According to r2SCAN+rVV10, the band of the Ge-H stretch of GeH bonded to three Ge (one mode per cell) at the reacting site before the step SiH4(g) → SiH3* + H* (at two bonded surface atoms (bare Ge and bare Ge)) on otherwise H-passivated (110) surface of Ge (1.4 nm² per periodic cell) has an average interatomic distance in the bonds that stretch of 1.550 Å and a Cartesian interatomic force constant along the bond of 14.3 eV/Å². According to GGA-PBEsol, the band of the Ge-H stretch of GeH bonded to three Si (one mode per cell) at the reacting site before the step Si-H* + MoO2Cl2 → Si-MoO2Cl* + HCl on Si<sub>0.5</sub>Ge<sub>0.5</sub>(100)-(2×1):H (one H bonded to each dimer atom) (1.2 nm² per periodic cell) (remark: one random arrangement of the alloy) has an average interatomic distance in the bonds that stretch of 1.547 Å. According to rev-vdW-DF2, the band of the O-H stretch of hydrogen-bonded OH bonded to Si (one mode per cell) at the reacting site after the step O-H* + HfCl4 → O-HfCl3* + HCl on a-SiO<sub>2</sub> with 4.1 surface OH sites per nm² (1.5 nm² per periodic cell) (remark: one small patch, and a learned potential made the glass; the product may have lower forms) has an average interatomic distance in the bonds that stretch of 0.988 Å. According to rev-vdW-DF2, the band of the C-H stretch of CH bonded to two C and Hf (8 modes per cell) at the reacting site after the step N-H* + Hf(MeCp)2Me(OMe) → N-Hf(MeCp)2(OMe)* + CH4 on β-Si3N4(0001) with 6.0 NH2 and 6.0 NH per nm² (1.5 nm² cell) (remark: the product may have lower forms) has an average interatomic distance in the bonds that stretch of 1.089 Å. According to GGA-PBEsol, the band of the antisymmetric Al-N stretch of N bonded to three Al and Si (mixed with the skeletal bend at Al bonded to four N; one mode per cell) at the reacting site after the step SiMe3(NMe2) → SiMe3* + NMe2* on bare AlN(10-10) (0.9 nm² per periodic cell) (remark: the product may have lower forms) has an average interatomic distance in the bonds that stretch of 1.930 Å. According to r2SCAN+rVV10, the band of the Mo-Cl stretch of Cl bonded to Mo (one mode per cell) at the reacting site after the step MoO2Cl2 → MoOCl2* + O* on adsorbate-free Ru(0001) (1.0 nm² per periodic cell) (remark: the product may have lower forms) has an average interatomic distance in the bonds that stretch of 2.278 Å, a Cartesian interatomic force constant along the bond of 13.0 eV/Å² and a contrib. of named motion to band of 73 %. According to GGA-PBEsol, the band of the Al-O stretch of OH bonded to two Al (mixed with the bend of OH bonded to two Al; 2 modes per cell) at the reacting site after the step O-H* + O-MoF5* → (O)2MoF4* + HF (earlier: MoF6 binds at O-H and loses F as HF) on hydroxylated (0001) surface of α-Al<sub>2</sub>O<sub>3</sub> at a bridging OH coverage of 15.3 nm⁻² (1.4 nm² per periodic cell) (remark: the product may have lower forms) has an average interatomic distance in the bonds that stretch of 1.804 Å. At the r2SCAN+rVV10 level, the band of the Si-H stretch of SiH2 bonded to Cl and Si (2 modes per cell) at the reacting site before the step SiH2Cl* → SiH* + HCl(g) (at two bonded surface atoms (Si-SiH2Cl and Si-H)) on otherwise H-passivated (110) surface of Si (1.3 nm² per periodic cell) shows an average interatomic distance in the bonds that stretch of 1.481 Å and a Cartesian interatomic force constant along the bond of 17.0 eV/Å².